MgZr2 (C2/m), Hf substituting for Zr, 1 in 24 by BEEF-vdW -> near-Fermi-level density of states (DOS, window half-width ≈ 0.4 eV) 0.883 states/eV per atom